Calculated properties

[LDA] Ca2PtAs2, (001)-oriented slab, thickness t ≈ 10 Å (ordered-cell indices), Sb substitution at the outermost As sites: density of states within about 0.2 eV of the Fermi energy = 0.517 states/eV per atom
[mTASK] rhombohedral Pd3Sn4 (space group No. 166): density of states within about 0.2 eV of the Fermi energy = 0.309 states/eV per atom
[optB86b-vdW] cubic VIr7 (space group No. 225), neutral N at an interstitial site, 32-atom supercell: density of states within about 0.4 eV of the Fermi energy = 0.780 states/eV per atom
[r²SCAN+SOC] tetragonal MoCu (space group No. 123): enthalpy of formation = 0.25 eV per atom
[r2SCAN] Hg2ZnSeTe2 (space group Cm): closest atom–atom distance = 2.441 Å
[PBEsol] tetragonal Ti2Pt (space group No. 139): density of states within about 0.4 eV of the Fermi energy = 0.731 states/eV per atom
[PBEsol] monoclinic FePd2Ni6 (space group No. 12): density of states within about 0.2 eV of the Fermi energy = 1.125 states/eV per atom, spin polarization ratio near the Fermi energy = -70.14 %, polycrystalline shear modulus in the Voigt-Reuss-Hill approximation = 92.67 GPa, Hill-averaged Young's modulus = 243.2 GPa, maximum local spin moment = 2.938 Bohr magnetons, VRH Poisson's ratio = 0.312
[PBEsol] orthorhombic Cs2Mn3Te4 (space group No. 72), Te-site As, substituted fraction x = 1/16 (remark: not the ground state; doubtful: it relaxed to a cell whose proportions differ from the given one's by over 8%): ΔE_sub = 0.79 eV